Calculated properties

MgP2Sn in No. 122 was studied in DFT-r2SCAN, where its volume equals 25.0 Å³/atom.
Within DFT-r2SCAN, Hf3NP in No. 63 is found to have a volume of 15.3 Å³/atom.